the CH₃CH₂OH* → CH₃CH₂O* + H* step on iridium(111) carrying 2.5 preadsorbed N,N'-dimethylacetamidinate (Me-amd) ligands per nm² (1.61 nm² cell, Me-amd: N,N'-dimethylacetamidinate) was studied in harmonic transition-state theory on rev-vdW-DF2 (remark: this method missed its lab check on clean surfaces' barriers), where its log10 of the forward rate constant in s⁻¹ at 200 °C equals 6.9, its log10 of the forward rate constant in s⁻¹ at 300 °C equals 7.8, its log10 of the forward rate constant in s⁻¹ at 400 °C equals 8.5 and its common logarithm of the rate constant of the back reaction in s⁻¹ per site, at 300 °C and unit coverages equals 8.7. S-site-doped 2H-WS₂ (P63/mmc) with an atomic ratio Se/(S + Se) of 2.08% (7.7×10²⁰ cm⁻³) (bulk layered host at its undoped r2SCAN+rVV10 lattice constants, regularly spaced neutral dopants, without spin-orbit effects) was studied in HSE06 on r²SCAN+rVV10 geometries (remark: not checked against measurements), where its impurity potential seen by electrons 0.00 eV from EC at a crystal momentum transfer of 0.66 Å⁻¹ (rms matrix element × V_cell) equals 7 eV Å³.